Computed values

## ordered Al0.25In0.75Te (Pm-3m)
HSE06 results
remark: doubtful
DOS within ~0.2 eV of EF: 0.348 states/eV per atom

## AgGePSe (R3m)
HSE06 results
DOS within ~0.2 eV of EF: 0.057 states/eV per atom

## ScAgSi (P-6m2)
vdW-DF3-opt1 results
DOS within ~0.2 eV of EF: 0.494 states/eV per atom
average Fermi velocity: 4.846 10⁵ m/s

## Li5AgCu4 (Cmmm), uniaxially strained by -1.5% along [100]
HSE12 results
DOS within ~0.2 eV of EF: 0.246 states/eV per atom
elastic strain energy: 0.710 meV atom⁻¹
σ (uniaxial, tension positive): -1.078 GPa

## Sc2AsTe (R3m)
r2SCAN results
DOS within ~0.2 eV of EF: 0.557 states/eV per atom
average Fermi velocity: 3.316 10⁵ m/s
ħω_p (directional average): 2.880 eV
in-plane Drude plasma frequency: 3.390 eV
c-axis Drude plasma frequency: 1.374 eV
(ρλ)_avg over directions: 21.76 10⁻¹⁶ Ω m²

## CoAsTe (Pmn21), on the lattice of IrAsTe
r²SCAN-L results
DOS within ~0.2 eV of EF: 0.212 states/eV per atom

## TaIr5 (Cmmm), biaxially strained by -0.75% in the (001) plane
mBEEF results
DOS within ~0.2 eV of EF: 0.556 states/eV per atom
elastic strain energy: 3.521 meV atom⁻¹
average in-plane normal stress (+ tensile, − compressive): -5.268 GPa

## Zr3Te2 (I4/mmm)
HSEsol results
DOS within ~0.2 eV of EF: 0.318 states/eV per atom